DFT results

Sc₄SnSiC₂ (space group P6̄m2, no. 187) was studied in r2SCAN, where its average volume per atom equals 17.3 Å³/atom. Within r2SCAN, Y₄MgRh₂Cu (space group P4/mmm, no. 123) is found to have an average volume per atom of 21.5 Å³/atom. Within r2SCAN, Ba₃Zn₄Si₂ (space group C2/m, no. 12) is found to have an average volume per atom of 27.4 Å³/atom. Within r2SCAN, CuMg₂IrO₆ (space group P2₁/c, no. 14) is found to have an average volume per atom of 10.3 Å³/atom. Zr₂Ir₂Au (space group P4/mbm, no. 127) was studied in r2SCAN, where its average volume per atom equals 18.3 Å³/atom. Mg8Ni4B (space group Fd-3m) was studied in r2SCAN, where its average volume per atom equals 16.1 Å³/atom. Cr₄GaC₂As (space group P6̄m2, no. 187) was studied in r2SCAN, where its average volume per atom equals 11.9 Å³/atom. BaYBS₄ (space group P2₁/m, no. 11) was studied in r2SCAN, where its average volume per atom equals 22.2 Å³/atom. Within r2SCAN, Ta₅Ir₄Pd (space group P4/mmm, no. 123) is found to have an average volume per atom of 15.9 Å³/atom. Within r2SCAN, MoRh₅Zn₄ (space group P4/mmm, no. 123) is found to have an average volume per atom of 13.5 Å³/atom. Within r2SCAN, Zn₂PbAs₂ (space group P3̄m1, no. 164) is found to have an average volume per atom of 22.1 Å³/atom. Within r2SCAN, Li₆Pt₂O₇ (space group P1̄, no. 2) is found to have an average volume per atom of 9.7 Å³/atom. Rb4NpF10 (space group I4/m) was studied in r2SCAN+U, where its average volume per atom equals 20.1 Å³/atom. Sc3Cu4Ge2 (space group P-62m) was studied in r2SCAN, where its average volume per atom equals 15.8 Å³/atom. Within r2SCAN, TaNb₆Pt (space group Pm3̄, no. 200) is found to have an average volume per atom of 17.8 Å³/atom. Sr₂Pb₂Cu₃CmO₈ (space group P2/m, no. 10) was studied in r2SCAN, where its average volume per atom equals 14.6 Å³/atom. Within r2SCAN, Sc₄Co₃Ir (space group Pmmm, no. 47) is found to have an average volume per atom of 15.8 Å³/atom. Fe₃CoPt₆ (space group P2₁/m, no. 11) was studied in r2SCAN, where its average volume per atom equals 14.2 Å³/atom. Within r2SCAN+rVV10, Na3Ca2USe6 (space group C2/m) is found to have an average volume per atom of 25.5 Å³/atom. CsAg₂NbCl₈ (space group P1̄, no. 2) was studied in r2SCAN+rVV10, where its average volume per atom equals 28.7 Å³/atom. Within r2SCAN, Ti2Nb8Rh (space group C2/m) is found to have an average volume per atom of 17.3 Å³/atom. Within r2SCAN, ScHfIr₆ (space group P4/mmm, no. 123) is found to have an average volume per atom of 15.2 Å³/atom. Fr₂B₂S₅ (space group Cmcm, no. 63) was studied in r2SCAN+rVV10, where its average volume per atom equals 30.9 Å³/atom. RaPb₄S₅ (space group Immm, no. 71) was studied in r2SCAN+rVV10, where its average volume per atom equals 28.1 Å³/atom.